Computed values

| Formula | Space group | Method | Remark | Energy of formation [eV per atom] | experiment |
|---|---|---|---|---|---|
| RhNiMnTa | I-4m2 | DFT-HSE06 | doubtful: it relaxed to a cell whose proportions differ from the given one's by over 8% | -0.39 | - |
| ordered ZrCo2Mg0.5Zn0.5 | Amm2 | PET-OMat-S (machine-learned potential) | - | -0.21 | - |
| PdPtSb4 | Imma | DFT-PBEsol | - | -0.30 | - |
| Cd2SnPb2Se5 | I4mm | PET-OMat-S (machine-learned potential) | - | -0.48 | - |
| IrFeRh6 | P-3m1 | BEEF-vdW | doubtful: it includes the strain energy of another functional's geometry | -0.02 | - |
| Cu2Y2S | P-6m2 | OFR2 | - | -0.94 | - |
| ordered Sn0.5Ge0.5O2 | I-4 | optB86b-vdW | - | -1.58 | - |
| Ag2Cu3Ni4 | Imm2 | PET-OMat-S (machine-learned potential) | - | 0.15 | - |
| WC (tungsten carbide) | P6_3/mmc | DFT-PBEsol | - | -0.03 | WC (P-6m2): formation enthalpy = -40.54 kJ/mol (298 K) |
| Al3RhCo4Ir4 | P2/m | PET-OMat-S (machine-learned potential) | - | -0.32 | - |
| FePtCo4 | Pmm2 | LAK | doubtful: it includes the strain energy of another functional's geometry | -0.06 | - |
| Zr3B2 | P4/mbm | DFT-HSE06 | - | -0.47 | - |